Simulation summary

According to r2SCAN + T-matrix and Boltzmann transport, a Fe dopant on a Sn site in rutile SnO2 (P42/mnm) (q = -1, S = 5/2, without phonon–carrier scattering, n_def = 1×10²⁰ cm⁻³) (remark: this method missed its lab check on dopants that give free carriers; the defect's scattering is probably a little low; leaves out scattering by the defect's spin or reorientation) has a phonon thermal conductivity normal to the c-axis at room temperature of 37.7 W/m-K and a c-axis lattice thermal conductivity κL at room temperature of 54.5 W/m-K.
According to PBEsol (partly with r2SCAN force constants) + T-matrix and Boltzmann transport, a Hf dopant on an Al site in sapphire (Al2O3) (direction-averaged, q = -1, n_def = 1e20 cm⁻³, carrier-phonon scattering not included) (remark: the same calculation in r2SCAN missed its lab check on dopants that give free carriers; the defect's scattering is probably a little low; may not be converged in the phonon mesh) has a lattice thermal conductivity at room temperature with defect scattering from force-constant changes only of 26.5 W/m-K.
According to PBEsol (partly with r2SCAN force constants) + T-matrix and Boltzmann transport, Sb on Zn's site in zinc-blende ZnSe (F-43m) (charge +1, no free-carrier scattering) (remark: the same calculation in r2SCAN missed its lab check on dopants that give free carriers; the defect's scattering is probably a little low; from a small supercell, whose images affect the defect strongly) has a lattice heat conductivity for 1 × 10¹⁷ defects per cubic centimetre at room temperature of 18.1 W/m-K, a κL at room temperature with 1 × 10¹⁸ defects/cm³ of 17.4 W/m-K, a phonon thermal conductivity at room temperature and a defect density of 1 × 10¹⁹ cm⁻³ of 14.7 W/m-K, a κL at room temperature with 1 × 10²⁰ defects/cm³ of 9.44 W/m-K and a phononic thermal conductivity at room temperature with 1 × 10²¹ defects per cubic centimetre of 4.24 W/m-K.
At the HSE06 (partly with r2SCAN force constants) + T-matrix and Boltzmann transport level, a vanadium dopant on a Zn site in ZnInGaO4 (R3m) (ordered structure, charge state +1, 2 unpaired electrons, free-carrier scattering neglected, defect concentration 1 × 10²⁰ cm⁻³) (remark: the same calculation in r2SCAN missed its lab check on dopants that give free carriers; the defect's scattering is probably a little low; leaves out scattering by the defect's spin or reorientation; the real, disordered material conducts heat much less well) shows a phonon thermal conductivity normal to the c-axis at room temperature of 26.5 W/m-K and a c-axis lattice thermal conductivity κL at room temperature of 17.3 W/m-K.
According to PBEsol (partly with r2SCAN force constants) + T-matrix and Boltzmann transport, a Sr dopant on a Ga site in beta-Ga2O3 (C2/m) (direction-averaged, octahedral Ga position, defect charge -1, carrier scattering of phonons omitted) (remark: the same calculation in r2SCAN missed its lab check on dopants that give free carriers; the defect's scattering is probably a little low) has a lattice heat conductivity for 1 × 10¹⁷ defects per cubic centimetre at room temperature of 17.0 W/m-K, a κL at room temperature with 1 × 10¹⁸ defects/cm³ of 16.9 W/m-K, a phonon thermal conductivity at room temperature and a defect density of 1 × 10¹⁹ cm⁻³ of 16.2 W/m-K, a κL at room temperature with 1 × 10²⁰ defects/cm³ of 12.8 W/m-K and a phononic thermal conductivity at room temperature with 1 × 10²¹ defects per cubic centimetre of 6.72 W/m-K.
At the r2SCAN + T-matrix and Boltzmann transport level, a W dopant on a B site in cubic BP (neutral charge state with 1 unpaired electron) (remark: this method missed its lab check; leaves out scattering by the defect's spin or reorientation; rough, as its electronic state depends on the k-points; the force constants are rough; sensitive to a small gap between the defect's levels) shows a lattice heat conductivity for 1 × 10¹⁷ defects per cubic centimetre at room temperature of 464 W/m-K, a κL at room temperature with 1 × 10¹⁸ defects/cm³ of 422 W/m-K, a phonon thermal conductivity at room temperature and a defect density of 1 × 10¹⁹ cm⁻³ of 283 W/m-K and a κL at room temperature with 1 × 10²⁰ defects/cm³ of 104 W/m-K.
At the HSE06 (partly with r2SCAN force constants) + T-matrix and Boltzmann transport level, a P dopant on an O site in m-HfO2 (O site with CN = 3, P off-center, q = -1, defect conc. 1E20/cm3, excl. free-carrier scattering, direction-averaged) (remark: the same calculation in r2SCAN missed its lab check on dopants that give free carriers; the defect's scattering is probably a little low; the host's anharmonic force constants fit less well than usual) shows a lattice thermal conductivity at room temperature with defect scattering from force-constant changes only of 10.1 W/m-K.